ruthenium substituted for silicon at the (011) twin boundary in MnP-structured NiSi, 1.51 solute atoms/nm² | PBEsol + Landauer transport (remark: the same calculation in r2SCAN missed its lab check on pure metals' clean boundaries; may not be converged) | specific resistance added to the clean boundary's: 0.62 fΩ m² | specific resistance: 2.40 fΩ m² | mean electron reflection probability: 57.8 % | Landauer conductance per area: 0.2408 ×10¹⁵ S/m²
O interstitial in amorphous In-Ga-Zn-O (In:Ga:Zn = 1:1:2) | HSE06 (relaxed in HSE06) (remark: a learned potential made the glass; not checked against measurements; it may sooner change its charge at most sites; a lower hop is often missed) | standard deviation over sites of the lowest single-hop barrier (charge 0, the O-O bond passes to another pair of O): 0.20 eV
Ni [Fm$\bar{3}$m], S hopping between interstitial positions, ferromagnetic, H$_{2}$S and H$_{2}$ partial pressures of 1 bar each, assuming a dilute solution and no compound formation | PBEsol + harmonic transition-state theory on rescaled RPBE geometries and vibrations (remark: not checked against measurements) | log10 of the permeability in atoms/(m s) (100 °C): -21.1 | log10 of the permeability in atoms/(m s) (400 °C): -2.5 | log10 of the permeability in atoms/(m s) (800 °C): 6.3
ZrSi$_{2}$ [Cmcm], Co$_\text{Zr}$ | r2SCAN (remark: not checked against measurements) | solution energy (against bulk Co and bulk Zr): 3.20 eV
chlorine-passivated (2×1) reconstruction of the germanium (001) surface, outside the reaction site, reaction SnCl2(g) → SnCl2* (addition to dangling bonds; the Sn atom bridges the two sites) at the two atoms of one dimer (bare Ge and bare Ge), periodic surface cell, 2.56 nm² | rev-vdW-DF2//r2SCAN+rVV10 (remark: not checked against measurements) | reaction energy (from the separated reactants to the product): -0.51 eV
4H-SiC, Be replacing Si adjacent to vanadium replacing Si, most favourable atomic arrangement for each defect charge | DD-r2SCAN (remark: not checked against measurements) | lowest principal value of the elastic dipole (positive if it expands the crystal) (charge 0): -0.3 eV | middle principal value of the elastic dipole (positive if it expands the crystal) (charge 0): 2.9 eV | highest principal value of the elastic dipole (positive if it expands the crystal) (charge 0): 4.7 eV
gaseous ZnEt(CF3), name: ethyl(trifluoromethyl)zinc | G0W0@ωB97X-D3(BJ)//ωB97X-D3(BJ) (remark: not checked against measurements) | binding energy of occupied level 2 (counted from the highest, with levels of like energy grouped): 11.9 eV | binding energy of occupied level 3 (counted from the highest, with levels of like energy grouped): 12.9 eV | binding energy of occupied level 4 (counted from the highest, with levels of like energy grouped): 13.2 eV | binding energy of occupied level 5 (counted from the highest, with levels of like energy grouped): 14.6 eV | binding energy of occupied level 6 (counted from the highest, with levels of like energy grouped): 14.9 eV | binding energy of occupied level 7 (counted from the highest, with levels of like energy grouped): 15.1 eV
α-cristobalite SiO$_{2}$(101) terminated by 4.9 non-geminal single silanol groups per nm², reaction O-SbBr2* + H2O → O-SbBr(OH)* + HBr (co-reactant's ligand exchange; following O-H* + SbBr3 → O-SbBr2* + HBr; the grafted Sb is bonded to one O of the surface), periodic surface cell, 1.63 nm² | r2SCAN+rVV10 | lower bound on the transition state's imaginary frequency: 25 cm-1
nitrogen in-diffusion at the stepped Ir(211) surface, most weakly bound atom of a 5.5 atoms/nm² N adlayer (4 per cell), the rest remaining adsorbed, from its most stable subsurface site within 2.15 Å of the surface to its most stable site at a depth of 2.15–4.3 Å | RPBE + harmonic transition-state theory on rescaled rev-vdW-DF2 geometries and vibrations (remark: not checked against measurements) | log10 of the rate constant in s⁻¹ (200 °C): -12.7 | log10 of the rate constant in s⁻¹ (300 °C): -8.2 | log10 of the rate constant in s⁻¹ (400 °C): -5.0
monoclinic HfO$_{2}$ [P2$_{1}$/c], (S$_\text{O}$ + W$_\text{Hf}$) complex, charge 0, spin 1, on the O site with 3 Hf at a mean 2.08 Å, about C1 symmetry, nucleus: Hf with 6 O at 2.03 to 2.34 Å and 1 S at 2.39 Å, 4.4 Å from the atom with the most spin | PBEsol on HSE06 geometries (remark: hardly checked against measurements for such a metal; the isotropic part lacks core polarization) | isotropic ¹⁷⁷Hf hyperfine coupling a: 12.1 MHz | axial ¹⁷⁷Hf hyperfine coupling b (A∥ = a + 2b): 0.93 MHz
molybdenite (MoS$_{2}$) [P6$_{3}$/mmc], (F$_\text{S}$ + Se$_\text{S}$) complex, 2H polytype, at the measured lattice, charge +1, atom: Mo with 1 F at 2.21 Å, 4 S at 2.38 to 2.39 Å and 1 Se at 2.51 Å, 2.2 Å from the defect | r2SCAN | Bader charge of Mo (ground state): 1.27 e | change in the Bader charge of Mo (from the perfect crystal): 0.01 e
bare (110)-oriented tungsten surface, N atom (in C8H21N2Si; bonded to 2 C and Si) of reacted SiH2(NEt2)2 (split into C8H21N2Si (on W) and H (on W)), adsorbed at a surface density of 0.67 × 10¹⁴ per cm² | PBEsol ΔSCF on r2SCAN+rVV10 geometries (remark: its lab check passed, but had no case like this; other products may be lower) | core-level N 1s binding energy (from the Fermi level, calibrated to one measured line): 398.49 eV